Simulation summary

* Rb$_{2}$NbOBr$_{5}$ (space group I4mm, #107): DFT (r2SCAN) ΔH$_{f}$ -1.8 eV per atom
* Li$_{2}$MgGeO$_{4}$ (space group Pmn2$_{1}$, #31): DFT (PBE) ΔH$_{f}$ -2.2 eV per atom
* Ag$_{2}$BaSiSe$_{4}$ (space group I$\bar{4}$2m, #121): DFT (r2SCAN) ΔH$_{f}$ -0.9 eV per atom
* LiCuBr2 (space group R-3m): HSE06+D3 ΔH$_{f}$ -1.0 eV per atom
* Ba$_{2}$PbTeO$_{6}$ (space group R$\bar{3}$, #148): DFT (r2SCAN) ΔH$_{f}$ -2.1 eV per atom
* K$_{2}$FeIO$_{6}$ (space group Fm$\bar{3}$m, #225): r2SCAN+rVV10 ΔH$_{f}$ -1.3 eV per atom
* CoPSe (space group Pmn21): DFT (PBEsol) ΔH$_{f}$ -0.5 eV per atom
* CrOCl (space group I4/m): r2SCAN+rVV10 ΔH$_{f}$ -2.0 eV per atom [observed: CrOCl (Pmmn): formation enthalpy = -566.47 kJ/mol, or -1.957 eV/atom (298 K)]
* K$_{2}$BiScTe$_{4}$ (space group P2/m, #10): hybrid DFT (HSE06) ΔH$_{f}$ -1.1 eV per atom
* CaMg(CO3)2 (space group P21/c): DFT (r2SCAN) ΔH$_{f}$ -2.3 eV per atom [observed: CaMg(CO3)2 (R-3): formation enthalpy = -556 kcal/mol (298 K)]
* BiCoO$_{3}$ (space group R$\bar{3}$, #148): r2SCAN+rVV10 ΔH$_{f}$ -1.3 eV per atom
* PBrCl$_{4}$ (space group R3m, #160): r2SCAN+D4 ΔH$_{f}$ -0.7 eV per atom
* Ta3VC4 (space group Pm-3m): DFT (r2SCAN) ΔH$_{f}$ -0.7 eV per atom
* MnInAs (space group P4/nmm): DFT (r2SCAN) ΔH$_{f}$ -0.2 eV per atom
* LuGeCl$_{7}$ (space group P$\bar{3}$, #147): HSEsol ΔH$_{f}$ -1.7 eV per atom
* Cs$_{2}$BeSiS$_{4}$ (space group Fddd, #70): DFT (PBE) ΔH$_{f}$ -1.2 eV per atom